First-principles data

Sn2AuAgSr in No. 119
functional: r²SCAN
EFG tensor eigenvalue Vzz for Au: -2.76 ×10²¹ V/m²
EFG asymmetry (Au): 0.00
Au quadrupolar coupling constant CQ (absolute value): 36.5 MHz
highest pure quadrupole resonance frequency of gold: 18.2 MHz

WZn2O4 in No. 15, point defect N_O, site 8f at 0.15 0.29 0.68
functional: r2SCAN with HSE06 band edges
(0/-1) CTL below the CBM: 1.85 eV